DFT results

| Compound | Space group | Functional | Result |
|---|---|---|---|
| monoclinic BaAg$_{2}$GeSe$_{2}$S$_{2}$ | No. 5 | r²SCAN+rVV10 | elastic stiffness constant C$_{11}$ 83.8 GPa; elastic stiffness constant C$_{12}$ 27.8 GPa; elastic stiffness constant C$_{13}$ 35.8 GPa; elastic stiffness constant C$_{22}$ 53.0 GPa; elastic stiffness constant C$_{23}$ 30.0 GPa; elastic stiffness constant C$_{33}$ 83.9 GPa |
| monoclinic indium(III) bromide | No. 12 | r²SCAN+rVV10 | elastic stiffness constant C$_{11}$ 39.2 GPa; elastic stiffness constant C$_{12}$ 14.3 GPa; elastic stiffness constant C$_{13}$ 5.3 GPa; elastic stiffness constant C$_{22}$ 40.2 GPa; elastic stiffness constant C$_{23}$ 5.3 GPa; elastic stiffness constant C$_{33}$ 23.1 GPa |
| tetragonal FePt$_{9}$Zn$_{2}$ | No. 123 | r2SCAN meta-GGA | elastic stiffness constant C$_{11}$ 318 GPa; elastic stiffness constant C$_{12}$ 199 GPa; elastic stiffness constant C$_{13}$ 204 GPa; elastic stiffness constant C$_{33}$ 312 GPa; elastic stiffness constant C$_{44}$ 104 GPa; elastic stiffness constant C$_{66}$ 105 GPa |
| monoclinic C$_{17}$H$_{11}$ClO$_{2}$ | No. 4 | r²SCAN+rVV10 | elastic stiffness constant C$_{11}$ 23.7 GPa; elastic stiffness constant C$_{12}$ 7.9 GPa; elastic stiffness constant C$_{13}$ 6.4 GPa; elastic stiffness constant C$_{22}$ 17.0 GPa; elastic stiffness constant C$_{23}$ 7.9 GPa; elastic stiffness constant C$_{33}$ 21.3 GPa |
| PbCl2-type ytterbium dihydride | - | r2SCAN meta-GGA | elastic stiffness constant C$_{11}$ 111 GPa; elastic stiffness constant C$_{12}$ 26.5 GPa; elastic stiffness constant C$_{13}$ 29.0 GPa; elastic stiffness constant C$_{22}$ 119 GPa; elastic stiffness constant C$_{23}$ 35.7 GPa; elastic stiffness constant C$_{33}$ 127 GPa |
| Mn2Al3 | P-1 | r2SCAN meta-GGA | elastic stiffness constant C$_{24}$ -1.3 GPa; elastic stiffness constant C$_{25}$ -2.7 GPa; elastic stiffness constant C$_{26}$ -4.1 GPa; elastic stiffness constant C$_{34}$ 3.3 GPa; elastic stiffness constant C$_{35}$ 0.9 GPa; elastic stiffness constant C$_{36}$ 21.7 GPa |
| C16H4N2S2F6 | P-1 | r²SCAN+rVV10 | elastic stiffness constant C$_{44}$ 6.2 GPa; elastic stiffness constant C$_{55}$ 7.9 GPa; elastic stiffness constant C$_{66}$ 5.4 GPa; elastic stiffness constant C$_{14}$ 1.9 GPa; elastic stiffness constant C$_{15}$ -0.1 GPa; elastic stiffness constant C$_{16}$ 0.1 GPa |
| orthorhombic SrYAuSe$_{3}$ | No. 63 | r²SCAN+rVV10 | elastic stiffness constant C$_{44}$ 3.8 GPa; elastic stiffness constant C$_{55}$ 25.8 GPa; elastic stiffness constant C$_{66}$ 30.8 GPa |
| CsUVO6 | P21/c | r2SCAN meta-GGA | elastic stiffness constant C$_{11}$ 37.1 GPa; elastic stiffness constant C$_{12}$ 26.2 GPa; elastic stiffness constant C$_{13}$ 22.2 GPa; elastic stiffness constant C$_{22}$ 105 GPa; elastic stiffness constant C$_{23}$ 45.1 GPa; elastic stiffness constant C$_{33}$ 101 GPa |
| Ba2Ca3Si7 | P-62m | r2SCAN meta-GGA | elastic stiffness constant C$_{11}$ 100 GPa; elastic stiffness constant C$_{12}$ 33.8 GPa; elastic stiffness constant C$_{13}$ 27.5 GPa; elastic stiffness constant C$_{33}$ 116 GPa; elastic stiffness constant C$_{44}$ 39.8 GPa |
| Zr8C5 | R-3m | r2SCAN meta-GGA | elastic stiffness constant C$_{11}$ 327 GPa; elastic stiffness constant C$_{12}$ 90.0 GPa; elastic stiffness constant C$_{13}$ 78.6 GPa; elastic stiffness constant C$_{33}$ 287 GPa; elastic stiffness constant C$_{44}$ 84.2 GPa; elastic stiffness constant C$_{14}$ 12.5 GPa |
| cotunnite-type SrH2 | Pnma | r2SCAN meta-GGA | elastic stiffness constant C$_{44}$ 22.7 GPa; elastic stiffness constant C$_{55}$ 29.5 GPa; elastic stiffness constant C$_{66}$ 26.4 GPa |
| monoclinic Mg$_{8}$Rh$_{2}$In | No. 12 | r2SCAN meta-GGA | elastic stiffness constant C$_{44}$ 21.0 GPa; elastic stiffness constant C$_{55}$ 18.6 GPa; elastic stiffness constant C$_{66}$ 3.8 GPa; elastic stiffness constant C$_{15}$ -13.1 GPa; elastic stiffness constant C$_{25}$ 18.5 GPa; elastic stiffness constant C$_{35}$ 6.3 GPa |
| Li4Ca(BO3)2 | Pnnm | r2SCAN meta-GGA | elastic stiffness constant C$_{11}$ 158 GPa; elastic stiffness constant C$_{12}$ 65.1 GPa; elastic stiffness constant C$_{13}$ 61.5 GPa; elastic stiffness constant C$_{22}$ 136 GPa; elastic stiffness constant C$_{23}$ 60.7 GPa; elastic stiffness constant C$_{33}$ 117 GPa |
| triclinic NaBaP$_{3}$O$_{9}$·3H$_{2}$O | No. 2 | r2SCAN meta-GGA | elastic stiffness constant C$_{11}$ 62.1 GPa; elastic stiffness constant C$_{12}$ 18.5 GPa; elastic stiffness constant C$_{13}$ 20.0 GPa; elastic stiffness constant C$_{22}$ 63.1 GPa; elastic stiffness constant C$_{23}$ 16.5 GPa; elastic stiffness constant C$_{33}$ 51.6 GPa |
| monoclinic Sr$_{2}$AuSi | No. 11 | r2SCAN meta-GGA | elastic stiffness constant C$_{44}$ 22.6 GPa; elastic stiffness constant C$_{55}$ 18.1 GPa; elastic stiffness constant C$_{66}$ 20.7 GPa; elastic stiffness constant C$_{15}$ 6.9 GPa; elastic stiffness constant C$_{25}$ 1.4 GPa; elastic stiffness constant C$_{35}$ -6.4 GPa |